Computed values

According to HSE06 ΔSCF, a Hf atom (bonded to 6 O at 2.01 to 2.81 Å; 2.0 Å from the defect's centre; 4.8 Å into the amorphous HfO2 from the other interface) at an O vacancy (charge 0; 5.5 Å into the amorphous HfO2 from the interface) in a stack of amorphous HfO2 film on amorphous SiO2 (remark: atoms' shifts narrowly missed their lab check; one small model of the interface; the frozen core made Hf's shifts 21% too large in test molecules) has a core-level shift (CLS) of Hf 4f from its mean binding energy inside the pristine (defect-free) amorphous HfO2 of -1.23 eV.

According to HSE06 ΔSCF, a Hf atom (bonded to 6 O at 2.04 to 2.21 Å; 4.6 Å from the defect's centre; 0.1 Å into the amorphous InGa3Zn2O8 from the interface) at an O vacancy with added N (charge +5; 0.3 Å into the amorphous InGa3Zn2O8 from the interface) in a stack of amorphous HfO2 film on amorphous InGa3Zn2O8 (remark: atoms' shifts narrowly missed their lab check; one small model of the interface; includes a wider rearrangement of the stack; atoms move off their sites; the frozen core made Hf's shifts 21% too large in test molecules) has a Hf 4f binding energy shift with respect to the same atom without the defect of 1.18 eV.

At the r2SCAN ΔSCF on HSE06 geometries level, a Hf atom (bonded to 4 O at 1.92 to 2.27 Å and 1 Si at 2.81 Å; 2.0 Å from the defect's centre; 1.6 Å into the amorphous HfSiO4 from the interface) at an O vacancy (charge 0; 2.8 Å into the amorphous HfSiO4 from the interface) in a stack of HfSiO4 on (001)-oriented Si (remark: atoms' shifts narrowly missed their lab check; one small model of the interface; includes a wider rearrangement of the stack; atoms move off their sites; without the defect, a final state kept from drawing electrons into an empty level; the frozen core made Hf's shifts 21% too large in test molecules) shows a Hf 4f binding energy shift with respect to the same atom without the defect of -0.65 eV.

At the r2SCAN ΔSCF level, the La-Al pair (La_Hf–Al_Hf) in monoclinic hafnium oxide (charge -2, atom: Hf with 7 O at 2.06 to 2.30 Å, 3.3 Å from the defect) (remark: such values missed their lab check, which had only other elements; the frozen core may make Hf's shifts 10 to 20% too large) shows a ΔBE(Hf 4f) vs. defect-free bulk of -0.73 eV, a Hf 4f initial-state CLS vs. defect-free bulk of -0.71 eV and a final-state contribution to the Hf 4f core-level shift relative to the perfect crystal of -0.02 eV.

At the r2SCAN ΔSCF level, La on Hf's site next to interstitial H in HfZrO4 (Pc) (polar orthorhombic phase, Hf and Zr in alternate (001) planes, charge -2, atom: Hf with 7 O at 2.10 to 2.30 Å and 1 H at 2.15 Å, 2.2 Å from the defect) (remark: such values missed their lab check, which had only other elements; the frozen core may make Hf's shifts 10 to 20% too large) shows a ΔBE(Hf 4f) vs. defect-free bulk of -0.28 eV, a Hf 4f initial-state CLS vs. defect-free bulk of -0.16 eV and a final-state contribution to the Hf 4f core-level shift relative to the perfect crystal of -0.12 eV.

At the r2SCAN ΔSCF level, the vacancy-Hf pair (V_N–Hf_Si) in β-silicon nitride (P63/m) (charge +3, on the N site with 3 Si at 1.73 Å, atom: Hf with 6 N at 1.98 to 2.94 Å, part of the defect) (remark: such values missed their lab check, which had only other elements; the frozen core may make Hf's shifts 10 to 20% too large) shows a Hf 4f binding energy minus that of hafnium substituting for silicon in charge state 0 of 2.87 eV, an initial-state contribution to the Hf 4f core-level shift relative to substitutional Hf on the Si site in charge state 0 of 3.05 eV and a Hf 4f XPS shift due to final-state effects (referenced to hafnium substituting for silicon in the 0 charge state) of -0.18 eV.

At the r2SCAN ΔSCF on HSE06+D3(BJ) geometries level, a Hf atom (bonded to 6 O at 2.06 to 2.29 Å and 1 Cl at 2.47 Å; bonded to the added Cl; 2.7 Å into the amorphous HfO2 from the interface) at an O dangling bond (backed by two Hf) with Cl in place of the O (charge 0; 0.9 Å into the amorphous HfO2 from the interface) in a stack of non-crystalline HfO2 on top of a single WSe2 monolayer (remark: atoms' shifts narrowly missed their lab check; one small model of the interface; the frozen core made Hf's shifts 21% too large in test molecules) shows a Hf 4f binding energy shift with respect to the same atom without the defect of -0.11 eV.

At the PBEsol ΔSCF on r2SCAN geometries level, the Zr-Hf pair (Zr_Al–Hf_Al) in alpha-alumina (R-3c) (charge 0, atom: Hf with 6 O at 2.06 to 2.15 Å and 1 Zr at 2.60 Å, part of the defect) (remark: such values missed their lab check, which had only other elements; the frozen core may make Hf's shifts 10 to 20% too large; less sure, as charge may have moved towards the hole) shows a Hf 4f binding energy minus that of hafnium substituting for aluminum in charge state +1 of -2.59 eV.

At the PBEsol ΔSCF on HSE06 geometries level, a Hf atom (bonded to 8 O at 2.08 to 2.46 Å; 2.1 Å into the amorphous HfO2 from the SiO2/HfO2 interface nearest the channel's upper face) in a stack of HfO2/SiO2 bilayer on (001)-oriented Si0.5Ge0.5 epitaxially strained to the Si lattice (remark: atoms' shifts narrowly missed their lab check; one small model of the interface; the alloy is an ordered stand-in; a final state kept from drawing electrons into an empty level; the frozen core made Hf's shifts 21% too large in test molecules) shows a Hf 4f core-level shift with respect to the mean binding energy in the a-HfO2 interior of 0.34 eV, a ΔEB(Hf 4f, initial state) relative to the amorphous HfO2 interior mean of 0.33 eV and a final-state part of the Hf 4f CLS (vs. a-HfO2 interior mean) of 0.01 eV.

At the PBEsol ΔSCF on HSE06 geometries level, a Hf atom (bonded to 6 O at 1.98 to 2.21 Å; 2.1 Å from the defect's centre; 6.8 Å into the amorphous HfO2 from the interface) at an O vacancy (charge +2; 6.6 Å into the amorphous HfO2 from the interface) in a stack of HfO2 on (001)-oriented Si (remark: atoms' shifts narrowly missed their lab check; one small model of the interface; a final state kept from drawing electrons into an empty level; the frozen core made Hf's shifts 21% too large in test molecules) shows a core-level shift (CLS) of Hf 4f from its mean binding energy inside the pristine (defect-free) amorphous HfO2 of 0.49 eV, an initial-state contribution to the Hf 4f core-level shift relative to the mean line position inside defect-free amorphous HfO2 of 0.48 eV and a Hf 4f final-state shift, referenced to the mean peak position in the interior of the pristine amorphous HfO2 of 0.01 eV.

According to r2SCAN ΔSCF on HSE06+D3(BJ) geometries, a Hf atom (bonded to 1 F at 1.91 Å and 6 O at 2.00 to 2.70 Å; bonded to the added F; 3.2 Å into the amorphous HfO2 from the interface) at an O dangling bond (backed by one Hf) with F in place of the O (charge 0; 1.5 Å into the amorphous HfO2 from the interface) in a stack of amorphous HfO2 on monolayer WS2 (remark: atoms' shifts narrowly missed their lab check; one small model of the interface; the frozen core made Hf's shifts 21% too large in test molecules) has a core-level shift (CLS) of Hf 4f from its mean binding energy inside the pristine (defect-free) amorphous HfO2 of 0.30 eV.

At the r2SCAN ΔSCF on HSE06 geometries level, a Hf atom (bonded to 6 O at 2.03 to 2.58 Å and 1 N at 2.14 Å; bonded to the added N; 0.8 Å into the orthorhombic Hf0.5Zr0.5O2 from the interface) at an O vacancy with added N (charge +1; 0.6 Å into the orthorhombic Hf0.5Zr0.5O2 from the interface) in a stack of orthorhombic Hf0.5Zr0.5O2(100) on amorphous SiO2 (remark: atoms' shifts narrowly missed their lab check; one small model of the interface; the alloy is an ordered stand-in; includes a wider rearrangement of the stack; the frozen core made Hf's shifts 21% too large in test molecules) shows a Hf 4f XPS shift relative to the mean line of pristine orthorhombic Hf0.5Zr0.5O2 of 0.23 eV.

According to HSE06 ΔSCF on r2SCAN geometries, the Zn-Hf pair (Zn_Ga–Hf_Ga) in monoclinic gallium oxide (charge 0, on the Ga site with 6 O at 1.94 to 2.07 Å, atom: Hf with 6 O at 1.97 to 2.19 Å, part of the defect) (remark: such values missed their lab check, which had only other elements; the frozen core may make Hf's shifts 10 to 20% too large) has a Hf 4f binding energy minus that of hafnium substituting for gallium in charge state +1 of -0.57 eV.

At the r2SCAN ΔSCF on HSE06+D3(BJ) geometries level, a Hf atom (bonded to 6 O at 1.96 to 2.30 Å; 1.9 Å from the defect's centre; 2.2 Å into the amorphous HfO2 from the interface) at an O vacancy (charge +2; 1.1 Å into the amorphous HfO2 from the interface) in a stack of amorphous HfO2 on monolayer MoS2 (remark: atoms' shifts narrowly missed their lab check; one small model of the interface; the defect has rebonded away from its first site; the frozen core made Hf's shifts 21% too large in test molecules) shows a core-level shift (CLS) of Hf 4f from its mean binding energy inside the pristine (defect-free) amorphous HfO2 of 0.69 eV.

At the LAK ΔSCF on r2SCAN geometries level, a Hf atom (bonded to 7 O at 2.01 to 2.30 Å; 3.1 Å from the defect's centre; 3.1 Å into the monoclinic HfO2(010) from the electrode's outer plane) at interstitial H (2.1 Å into the monoclinic HfO2(010) from the electrode's outer plane) in a stack of metal-insulator-metal stack of monoclinic (010) HfO2 with (001) TiN electrodes and an additional oxygen dose of 7.5 × 10¹⁴ atoms/cm² (remark: atoms' shifts narrowly missed their lab check; one small model of the interface; the frozen core made Hf's shifts 21% too large in test molecules) shows a Hf 4f binding energy shift with respect to the same atom without the defect of 0.34 eV.

According to PBEsol ΔSCF on HSE06 geometries, a Hf atom (bonded to 6 O at 2.08 to 2.34 Å; 2.1 Å from the defect's centre; 1.1 Å into the orthorhombic Hf0.5Zr0.5O2 from the interface) at an O vacancy (charge -1; spin moment 1 μB; at the interface) in a stack of o-Hf0.5Zr0.5O2(100) on a-Al2O3 (remark: atoms' shifts narrowly missed their lab check; one small model of the interface; the alloy is an ordered stand-in; the mean of any spin-split line; includes a move of the unpaired electrons, which photoemission may not show; the frozen core made Hf's shifts 21% too large in test molecules) has a Hf 4f binding energy shift with respect to the same atom without the defect of -1.18 eV.

According to PBEsol ΔSCF on r2SCAN geometries, a Hf atom (bonded to 6 O at 2.00 to 2.34 Å and 1 Cl at 2.62 Å; bonded to the added Cl; 2.9 Å into the orthorhombic Hf0.5Zr0.5O2 from the electrode's outer plane that the polarization points towards) at interstitial Cl (1.5 Å into the orthorhombic Hf0.5Zr0.5O2 from the electrode's outer plane that the polarization points towards) in a stack of orthorhombic Hf0.5Zr0.5O2 slab between the (111) surfaces of two TiN electrodes, with a further 5.6 O atoms per square nanometre (remark: atoms' shifts narrowly missed their lab check; one small model of the interface; the oxide has a head-to-head domain wall; includes a wider rearrangement of the stack; atoms move off their sites; without the defect, a final state screened by an electron from the metal, up to 1 eV under the poorly screened one; a final state screened by an electron from the metal, up to 1 eV under the poorly screened one; the frozen core made Hf's shifts 21% too large in test molecules) has a Hf 4f binding energy shift with respect to the same atom without the defect of -0.05 eV, a Hf 4f ΔBE, initial-state part (with defect minus without, same atom) of 0.02 eV and a final-state contribution to the Hf 4f core-level shift relative to the same atom without the defect of -0.07 eV.

According to PBEsol ΔSCF on HSE06 geometries, a Hf atom (bonded to 4 O at 2.07 to 2.12 Å and 3 N at 2.42 to 2.61 Å; 2.6 Å from the defect's centre; 0.8 Å into the amorphous HfO2 from the interface at the N face (000-1) of GaN) at an N dangling bond (backed by three Ga) (charge -1; 0.9 Å into the GaN from the interface at the N face (000-1) of GaN) in a stack of HfO2 film on the GaN(0001) substrate (remark: atoms' shifts narrowly missed their lab check; one small model of the interface; the frozen core made Hf's shifts 21% too large in test molecules) has a core-level shift (CLS) of Hf 4f from its mean binding energy inside the pristine (defect-free) amorphous HfO2 of 0.02 eV, an initial-state contribution to the Hf 4f core-level shift relative to the mean line position inside defect-free amorphous HfO2 of 0.21 eV and a Hf 4f final-state shift, referenced to the mean peak position in the interior of the pristine amorphous HfO2 of -0.19 eV.